DFT results

compound & space group & theory & result \\
\hline
Cs2CaHfO4 & I-4 & r2SCAN, of the electrons alone, at long wavelengths & refractive index 1.734; optical birefringence 0.029 \\
KCrO2 & R-3m & r2SCAN+U+rVV10 & site magnetic moment (max.) 2.46 Bohr magnetons; μ_0M_s 0.00 T; magnetic energy difference ΔE = E_other − EFM (lowest-energy other order) -5 meV per magnetic atom \\
KAu3S2 & P-3m1 & r²SCAN & ion-clamped dielectric constant 5.73; lowest optical phonon frequency 43 cm⁻¹; ω_max(Γ) with LO–TO splitting 339 cm⁻¹; vibrational frequency of potassium moving in phase with its own copies 55 cm⁻¹ \\
hexagonal BaRh3Be2 & P6/mmm & PBE & density ρ 8.24 g cm⁻³; E_hull (compound itself excluded from the hull) 81 meV atom⁻¹; crystal binding energy relative to isolated atoms 4.78 eV per atom; electronic density of states at the Fermi level N(EF) 0.44 per eV per atom \\